Simulation summary

Task: estimate the r2SCAN meta-GGA result for AlGa3N2PSb in Cm (remark: doubtful: the cell and its end members may not have kept one structure).
Answer: mixing enthalpy with respect to Cmm2 Ga3AlN2P2 and Cmm2 Ga3AlN2Sb2 85.51 meV per atom